Calculated properties

zirconium aluminum oxide Zr<sub>6</sub>AlO (space group R-3, No. 148) by r²SCAN -> computed band gap E<sub>g</sub> 0.00 eV
thallium strontium telluride Tl<sub>2</sub>SrTe<sub>2</sub> (space group R-3m, No. 166), carriers: both by HSE06 with spin-orbit coupling where it matters, averaged at 300 K, over all directions -> average effective mass of holes with the HSE06 hybrid functional 0.28 m_e
Cd<sub>3</sub>Hg<sub>3</sub>RbGeAs<sub>3</sub>S<sub>12</sub> (space group R3, No. 146), (11-20)-oriented surface by r2SCAN+rVV10 (remark: may be polar) -> surface energy per unit area 0.55 J m-2
lithium nickel oxide LiNi<sub>4</sub>O<sub>5</sub> (space group C2/m, No. 12), double counting: fixed, bands: r2scan, kelvin: 600 by r2SCAN+DMFT at 600 K with a fixed double counting -> resistivity change with the assumed scattering rate scaled by 0.1 5 %, κ<sub>e</sub>(600 K) from paramagnetic DMFT 3.0 W/mK
gallium vanadium oxide GaVO<sub>4</sub> (space group C2/m, No. 12) by r2SCAN+U -> electronic part of the relative permittivity (ε<sub>el</sub>) 5.08, min. optical phonon freq. (Γ point) 98 cm^-1, highest optical phonon frequency for q → 0 including the nonanalytic term 1058 cm^-1, lowest IR-active phonon frequency 130 cm^-1, birefringence Δn at zero frequency 4.48
titanium beryllium boride Ti<sub>3</sub>BeB<sub>5</sub> (space group P-62m, No. 189) by phonons alone in PBEsol, at 300 K -> electron MFP at 300 K 20.3 nm
CdCu<sub>2</sub>SiTeSe<sub>3</sub> (space group Cm, No. 8) by r2SCAN+rVV10 -> net spin moment 0.00 μ_B/atom
CrSi12As6 (space group R-3) by r²SCAN -> ΔH<sub>f</sub> 0.22 eV atom⁻¹
r-BN (space group R3m) by HSE (remark: or more) -> minimum vertical separation between the two highest valence bands near the VBM (HSE06) 3.00 eV
K-In-Ga-Sn compound K<sub>2</sub>InGaSn<sub>4</sub> (space group I-42d, No. 122) by HSE -> computed band gap E<sub>g</sub> 0.80 eV
Tl-Bi compound Tl<sub>7</sub>Bi<sub>5</sub> (space group Cm, No. 8) by r2SCAN+rVV10, quasi-harmonic to first order -> r2SCAN thermal pressure coefficient at 300 K 2.03 MPa/K, thermodynamic Gruneisen parameter γ<sub>th</sub> at T = 300 K from the r2SCAN meta-GGA 1.52, r2SCAN-calculated average linear thermal expansivity at T = 300 K 21.5 10⁻⁶/K
Mn2IrBe3 (space group P63/mmc) by r2SCAN, with independent particles -> k (film, λ = 193 nm) 1.92, film refractive index at 193 nm 1.08, film thickness required to reach an optical density of 3 at 193 nm 58 nm
hafnium cobalt tin telluride Hf<sub>2</sub>Co<sub>2</sub>SnTe (space group P-4m2, No. 115), temperature: 300 by Boltzmann equation in r2SCAN+rVV10 -> average lattice thermal conductivity at 300 K (r2SCAN+rVV10) 18.2 W/mK, r2SCAN BTE phonon thermal conductivity κ<sub>ph</sub> in the direction of poorest heat conduction at 300 K 18.23 W/mK, κ<sub>L</sub> anisotropy (max/min) at 300 K from the r²SCAN phonon BTE 1.00, average relative linewidth ⟨Γ/ω⟩ at 300 K from the r2SCAN phonon Boltzmann equation 0.51 %, Wigner coherence term as a fraction of the total lattice thermal conductivity at 300 K (r2SCAN, Boltzmann transport) 0.52 %
AlGe2P (space group Pmm2) by r²SCAN -> computed band gap E<sub>g</sub> 0.51 eV
ZrSc<sub>3</sub>H<sub>4</sub>S<sub>2</sub> (space group P3m1, No. 156) by r²SCAN -> bulk resistivity at room temperature 33.2 μΩ·cm
actinium bismuth oxide Ac<sub>4</sub>Bi<sub>2</sub>O<sub>3</sub> (space group P4<sub>2</sub>/nnm, No. 134) by r2SCAN+rVV10 -> ΔH<sub>f</sub> -2.59 eV atom⁻¹